Task: estimate the PBEsol result for VW₄Ge₂Si(100) surface (space group I4/mcm).
Answer: γ_surf 2.3 J/m2

Task: estimate the r²SCAN+rVV10 result for ordered Sn₀.₁Ge₀.₉(101) surface (space group I4̄).
Answer: γ_surf 1.2 J/m2

Task: estimate the r2SCAN result for the (221) surface of Pt2NiAl (space group P4/mmm).
Answer: γ_surf 2.1 J/m2

Q: What does r2SCAN give for Ni₂Ga₃Sb(0001) surface (space group R3m) (NSP calculation)?
A: The γ_surf is 0.8 J/m2.

Task: estimate the r2SCAN result for the (02-21) surface of Cs11Be3Ge4F13 (space group R3) (remark: may be polar).
Answer: γ_surf 0.2 J/m2

Q: What does r2SCAN give for the (10-1) surface of Cs15AgPd8I16Cl32 (space group Cm)?
A: The γ_surf is 0.1 J/m2.

Task: estimate the r2SCAN result for the (10-13) surface of Mn2Ni3In (space group P-3m1).
Answer: γ_surf 1.6 J/m2

Task: estimate the r2SCAN result for ordered Cu₃Se₁.₅S₀.₅(110) surface (space group Cmm2).
Answer: γ_surf 0.5 J/m2

Task: estimate the r²SCAN+rVV10 result for Sr₄Cu₃Sb₄S₁₂(001) surface (space group P1).
Answer: γ_surf 0.6 J/m2

Q: What does r2SCAN give for MnNi₅Ge₃(112̄2) surface (space group P6₃/mcm)?
A: The γ_surf is 1.4 J/m2.

Q: What does r2SCAN give for Mg₄Ni₄RuRh₃In₄(221) surface (space group P4̄3m) (NSP calculation)?
A: The γ_surf is 1.6 J/m2.

Q: What does r²SCAN+rVV10 give for CaSnSe₂(211) surface (space group I4₁/amd)?
A: The γ_surf is 0.5 J/m2.

Task: estimate the r2SCAN result for Al₂TiO₅(314̄) surface (space group Cc).
Answer: γ_surf 1.7 J/m2

Q: What does r2SCAN give for the (102) surface of Ag2Se (space group P21/c)?
A: The γ_surf is 0.3 J/m2.

Task: estimate the r²SCAN+rVV10 result for cubic pyrochlore Pb₂Ta₂O₇(111) surface.
Answer: γ_surf 0.8 J/m2

Task: estimate the r2SCAN result for AgBi₅Ta₄O₁₈(010) surface (space group Cm).
Answer: γ_surf 0.8 J/m2